Calculations on InGaAlAs3 in Imm2 with MS2 yield an effective mass of electrons of 0.07 mₑ.